baddeleyite (zirconia), zirconium-site hafnium next to oxygen-site nitrogen, charge +2, spin 1/2, on the O site with 3 Zr at a mean 2.09 Å, about C1 symmetry, nucleus: O with 1 N at 1.38 Å and 3 Zr at 2.29 to 2.31 Å, 1.38 Å from the atom with the most spin / r2SCAN on HSE06 geometries / C_Q(¹⁷O) -11.5 MHz / net spin within the atom's Voronoi cell 0.128 electrons
monoclinic hafnium oxide (P21/c), oxygen-site carbon next to hafnium-site silicon, charge -1, spin 1/2, on the O site with 4 Hf at a mean 2.20 Å, about C1 symmetry, nucleus: O with 3 Hf at 2.03 to 2.14 Å, 3.06 Å from the atom with the most spin / r2SCAN on HSE06 geometries (remark: this charge is never the stable one) / C_Q(¹⁷O) -0.71 MHz / net spin within the atom's Voronoi cell 0.029 electrons
α-Al2O3 (R-3c), Mg on Al's site next to interstitial Cu, charge +1, spin 1/2, about C1 symmetry, nucleus: O with 3 Al at 1.87 to 2.08 Å, 1 Cu at 1.94 Å and 1 Mg at 2.08 Å, 1.94 Å from the atom with the most spin / PBEsol on HSE06 geometries (remark: the sign means little, as η is near 1) / C_Q(¹⁷O) -2.61 MHz
anatase TiO2 (I41/amd), vanadium (V, which isn't a vacancy) on Ti's site, charge 0, spin 1/2, about Cs symmetry, nucleus: O with 1 V at 1.77 Å and 2 Ti at 2.05 to 2.07 Å, 1.77 Å from the atom with the most spin / r2SCAN on HSE06 geometries / C_Q(¹⁷O) -1.43 MHz / net spin within the atom's Voronoi cell -0.045 electrons
argutite (germanium dioxide), oxygen-site nitrogen next to germanium-site silicon, charge 0, spin 1/2, about C2v symmetry, nucleus: O with 3 Ge at 1.87 to 1.92 Å, 2.72 Å from the atom with the most spin, mean of 4 alike / r2SCAN on HSE06 geometries / C_Q(¹⁷O) 7.66 MHz / net spin within the atom's Voronoi cell 0.018 electrons
hafnon (hafnium silicate), silicon-site boron next to a silicon-on-hafnium antisite defect, charge -2, spin 1/2, about Cs symmetry, nucleus: O with 1 Si at 1.61 Å and 1 Hf at 2.10 Å, 2.37 Å from the atom with the most spin, mean of 2 alike / r2SCAN on HSE06 geometries / C_Q(¹⁷O) -3.22 MHz / net spin within the atom's Voronoi cell 0.054 electrons
zircon (ZrSiO4), zirconium-site lanthanum next to zirconium-site lanthanum, charge +2, spin 2, about C2 symmetry, nucleus: O with 1 Si at 1.65 Å and 2 Zr at 2.20 to 2.30 Å, 2.3 Å from the atom with the most spin, mean of 2 alike / r2SCAN on HSE06 geometries (remark: the defect's images may have set the spin's place) / C_Q(¹⁷O) 3.29 MHz / net spin within the atom's Voronoi cell 0.284 electrons
rutile tin dioxide (P42/mnm), tin-site mercury, charge -1, spin 1/2, about C2h symmetry, nucleus: O with 3 Sn at 2.05 to 2.08 Å, 4.69 Å from the atom with the most spin, mean of 2 alike / r2SCAN on HSE06 geometries / C_Q(¹⁷O) 6.37 MHz / net spin within the atom's Voronoi cell 0.020 electrons
β-gallium oxide (C2/m), gallium-site indium next to a gallium vacancy defect, charge -1, spin 1, on the Ga site with 4 O at a mean 1.84 Å and the Ga site with 6 O at a mean 2.00 Å, about Cs symmetry, nucleus: O with 4 Ga at 1.87 to 2.10 Å, 9.73 Å from the atom with the most spin, mean of 2 alike / r2SCAN on HSE06 geometries / C_Q(¹⁷O) -2.15 MHz / net spin within the atom's Voronoi cell 0.032 electrons
HZO (HfZrO4) (Pc), hafnium-site scandium next to a hydrogen interstitial defect, polar orthorhombic phase, Hf and Zr in alternate (001) planes, charge +1, spin 1/2, about C1 symmetry, nucleus: O with 1 Sc at 2.15 Å, 1 Hf at 2.26 Å and 1 Zr at 2.28 Å, with the most spin / r2SCAN on HSE06 geometries / C_Q(¹⁷O) -11.8 MHz / net spin within the atom's Voronoi cell 0.713 electrons
A-type lanthanum oxide, lanthanum-site copper, charge +1, spin 1/2, about C1 symmetry, nucleus: O with 4 La at 2.37 to 2.45 Å, 2.92 Å from the atom with the most spin / r2SCAN on HSE06 geometries (remark: a lower, rearranged state exists) / C_Q(¹⁷O) -0.98 MHz / net spin within the atom's Voronoi cell 0.041 electrons
MgO (Fm-3m), Pt on Mg's site, charge -1, spin 1/2, about D4h symmetry, nucleus: O with 5 Mg at 1.99 to 2.13 Å and 1 Pt at 2.25 Å, 2.25 Å from the atom with the most spin, mean of 4 alike / r2SCAN on HSE06 geometries / C_Q(¹⁷O) -2.50 MHz / net spin within the atom's Voronoi cell 0.075 electrons
B4 zinc oxide, zinc-site rhodium, charge +1, spin 1, about C3v symmetry, nucleus: O with 4 Zn at 1.96 to 1.98 Å, 4.97 Å from the atom with the most spin, mean of 6 alike / r2SCAN on HSE06 geometries / C_Q(¹⁷O) -0.25 MHz / net spin within the atom's Voronoi cell 0.006 electrons